Computed values

crystal & space group & case & functional & strain normal to the (11-20) plane [%] \\
\hline
rhombohedral TeO$_3$ & R$\bar{3}$c, No. 167 & (11$\bar{2}$0) plane strained biaxially by -3% & DFT-r2SCAN & 1.017 \\
hexagonal Sc$_2$PBi & P6$_3$/mmc, No. 194 & (11$\bar{2}$0) plane strained biaxially by +0.5% & DFT-r2SCAN & -0.514 \\
rhombohedral Y$_2$CS & R3m, No. 160 & (11$\bar{2}$0) plane strained biaxially by -2.25% & DFT-r2SCAN & 1.380 \\
HfTaGaC & P-3m1 & +0.5% biaxial strain in the (11-20) plane & DFT-r2SCAN & -0.287 \\
trigonal MgLaCuP$_2$ & P3m1, No. 156 & (11$\bar{2}$0) plane strained biaxially by -2.4% & DFT-r2SCAN & 1.645 \\
rhombohedral Mg$_2$In$_3$GaO$_8$ & R$\bar{3}$m, No. 166 & (11$\bar{2}$0) plane strained biaxially by -1.2% & DFT-r2SCAN & 1.017 \\
Hf2InN & P63/mmc & +3% biaxial strain in the (11-20) plane & DFT-r2SCAN & -1.632 \\